{"formula": "P-421m AgYTe2(001) on I-43d Bi4Ge3O12(100)", "xc": "r2SCAN+rVV10", "work of separation [J/m²]": 1.19, "shortest distance across [Å]": 2.06, "interface dipole [eV]": -0.58}
{"formula": "cubic CdS (100)/PbZrO₃ (001) heterojunction", "xc": "r2SCAN+rVV10 with HSE06 band edges", "valence offset (film less substrate) [eV]": -0.42, "conduction offset (film less substrate) [eV]": -1.85}
{"formula": "Ti₃Ge (110) on top of rhombohedral Al₂O₃ (011̄2)", "xc": "r2SCAN+rVV10", "remark": "this method failed a lab check: work of separation", "work of separation [J/m²]": 2.43}
{"formula": "Fe (110) on a baddeleyite-type HfO₂ (1̄11) substrate", "xc": "r2SCAN+rVV10", "remark": "this method failed a lab check: a work of adhesion's change between two substrates", "work of separation [J/m²]": 1.69, "work of adhesion (at most twice the metal's surface energy) [J/m²]": 1.69, "contact angle [degrees]": 114}
{"formula": "LaZn (100) on top of AgYTe₂ (001)", "xc": "r2SCAN+rVV10", "remark": "this method failed a lab check: work of separation", "work of separation [J/m²]": 1.28}
{"formula": "Rh (111) on a CaCO₃ (101̄4) substrate", "xc": "r2SCAN+rVV10 with HSE06 band edges", "electron barrier [eV]": 3.92}
{"formula": "I4/mmm TiAl3(112) on C2/c SnNb2O6(100)", "xc": "r2SCAN+rVV10", "shortest distance across [Å]": 2.68, "interface dipole [eV]": 0.20}
{"formula": "Ag (100) on top of ScN (100)", "xc": "r2SCAN+rVV10", "shortest distance across [Å]": 2.47, "interface dipole [eV]": 1.09}
{"formula": "In0.5625Ga0.4375As0.625P0.375/In0.625Ga0.375As on InP(001)", "xc": "HSE06 with spin–orbit coupling", "electron barrier from the first layer into the second [eV]": -0.231, "hole barrier from the first layer into the second [eV]": -0.132, "calculated first layer's gap [eV]": 0.899, "calculated second layer's gap [eV]": 0.536}
{"formula": "WSTe/MoSe₂ van der Waals heterostructure", "xc": "r2SCAN+rVV10", "binding energy [meV/Å²]": 18.12, "spacing [Å]": 3.724, "interface dipole [eV]": -0.125}
{"formula": "Ag₂SO₄ (011)/Si₃Ge (110) [diamond structure (100)] heterojunction", "xc": "r2SCAN+rVV10 with HSE06 band edges", "valence offset (film less substrate) [eV]": -2.22, "conduction offset (film less substrate) [eV]": 0.12}
{"formula": "Si in place of Ge at the interface of NiGe(010) on Ge(001)", "case": "1.55×10¹⁴ per cm²", "xc": "r2SCAN", "remark": "an idealized interface; this method failed its lab check", "energy relative to the main interface site (in place of Ge, in the interior of Ge) [eV]": 0.39, "energy relative to the main interface site (in place of Ge, in the seventh atomic layer of Ge) [eV]": 0.39, "energy relative to the main interface site (in place of Ge, in the third atomic layer of Ge) [eV]": 0.40, "energy relative to the main interface site (in place of Ge, in the first atomic layer of Ge) [eV]": 0.31, "energy relative to the main interface site (in place of Ge, in the second atomic layer of NiGe) [eV]": 0.03, "energy relative to the main interface site (in place of Ge, in the third atomic layer of NiGe) [eV]": 0.00}
{"formula": "ZnSe (110) on top of SnO₂ (100)", "xc": "r2SCAN+rVV10", "work of separation [J/m²]": 0.47, "shortest distance across [Å]": 2.03, "interface dipole [eV]": -0.47}
{"formula": "ZrN (100)/AlAs (110)", "xc": "r2SCAN+rVV10 with HSE06 band edges", "remark": "this method failed a lab check: a barrier's change between two metals on one substrate", "electron barrier [eV]": 0.86, "hole barrier [eV]": 1.12}
{"formula": "TiN (100) on top of CaPdF₆ (011̄2)", "xc": "r2SCAN+rVV10", "remark": "this method failed a lab check: work of separation", "work of separation [J/m²]": 3.73}
{"formula": "CaAg contact to AlN (101̄0)", "xc": "r2SCAN with HSE06 band edges", "remark": "this method failed its lab check", "electron barrier [eV]": 2.37, "hole barrier [eV]": 3.24}
{"formula": "SrZrO₃–PbHfO₃ heterointerface grown on SrSnO₃(001)", "xc": "a dielectric-dependent hybrid with spin–orbit coupling", "remark": "this method failed a lab check: barrier for electrons", "electron barrier from the first layer into the second [eV]": -1.128}
{"formula": "SiGe (110)/hexagonal Si₃N₄ (101̄0) heterojunction", "xc": "r2SCAN+rVV10 with HSE06 band edges", "valence offset (film less substrate) [eV]": 2.07, "conduction offset (film less substrate) [eV]": -2.71}
{"formula": "YNiSb (110) on top of IrAs₃ (110)", "xc": "r2SCAN+rVV10", "work of separation [J/m²]": 2.37, "shortest distance across [Å]": 2.29, "interface dipole [eV]": -0.85}
{"formula": "crystalline TiAlN2 on amorphous ZrO2 with 7 O/nm² between them", "xc": "r2SCAN", "remark": "a learned potential made the glass; this method failed its lab check", "effective work function [eV]": 5.897}
{"formula": "P21/m Bi2In4S9(100) on Pm-3m LaAlO3(110)", "xc": "r2SCAN+rVV10", "work of separation [J/m²]": 0.47, "shortest distance across [Å]": 2.38, "interface dipole [eV]": 1.40}
{"formula": "P63/mmc MoSe2(0001) on P-3c1 Mg4Nb2O9(0001)", "xc": "r2SCAN+rVV10", "work of separation [J/m²]": 0.39, "shortest distance across [Å]": 2.86, "interface dipole [eV]": -0.74}
{"formula": "a-HfO₂ with a crystalline BeNi metal gate, with 4.5 O/nm² at the interface", "xc": "r2SCAN", "remark": "a learned potential made the glass", "work function of the parted electrode [eV]": 4.884, "unrelaxed work of separation [J/m²]": 2.732}
{"formula": "Nb₃Se₄ (101̄0)/KLaTe₂ (101̄4)", "xc": "r2SCAN+rVV10 with HSE06 band edges", "remark": "this method failed a lab check: a barrier's change between two metals on one substrate", "electron barrier [eV]": 0.76, "hole barrier [eV]": 1.20}
{"formula": "ScSi contact to Si (100), with segregated Zn", "xc": "r2SCAN with HSE06 band edges", "remark": "this method failed its lab check", "electron barrier [eV]": 0.45, "hole barrier [eV]": 0.67}
{"formula": "Ti₅Si₄ (101)/BP (110)", "xc": "r2SCAN+rVV10 with HSE06 band edges", "remark": "this method failed a lab check: a barrier's change between two metals on one substrate", "electron barrier [eV]": 0.99, "hole barrier [eV]": 0.96}
{"formula": "MoSi₂ contact to Si (111), with segregated Y", "xc": "r2SCAN", "interface energy [J/m²]": 1.20}
{"formula": "a-Al₀.₆Si₀.₄O₁.₇ on a SiGe substrate", "xc": "r2SCAN with hybrid band edges", "remark": "a learned potential made the glass; this method failed its lab check", "electron barrier [eV]": 3.029, "hole barrier [eV]": 4.23}
{"formula": "Pd (111) on a ZnTiO₃ (101̄4) substrate", "xc": "r2SCAN+rVV10", "spacing [Å]": 1.47}
{"formula": "Sb (0001) on an anatase-type TiO₂ (101) substrate", "xc": "r2SCAN+rVV10", "spacing [Å]": 2.55}
{"formula": "P-6m2 WC(10-10) on Im-3 IrAs3(100)", "xc": "r2SCAN+rVV10 with HSE06 band edges", "remark": "this method failed a lab check: a barrier's change between two metals on one substrate", "electron barrier [eV]": 0.73, "hole barrier [eV]": 0.00}
{"formula": "ZrTe (101̄0)/Bi₂SiO₅ (100)", "xc": "r2SCAN+rVV10 with HSE06 band edges", "remark": "this method failed a lab check: a barrier's change between two metals on one substrate", "hole barrier [eV]": 2.86}